DFT results

r²SCAN gives PuPdP (P63/mmc) an energy of formation of -1.20 eV/atom.

r²SCAN predicts that CrFe2Ir9 (P4/mmm) has an energy of formation of -0.14 eV/atom.